Calculated properties

rev-vdW-DF2 predicts that atomic Pt adsorbed on Pt(111) has a nearest-neighbor distance from adsorbate Pt to surface Pt of 2.56 Å.